Computed values

| Formula | Symmetry | Method | d ln M/d ln V | Inverse volume compressibility [GPa] |
|---|---|---|---|---|
| Y5In2Te2 | Cmce | r2SCAN+rVV10 | 0.15 | 63.7 |
| Al1 Si1 Y2 | #26 | r2SCAN | 0.29 | 79.4 |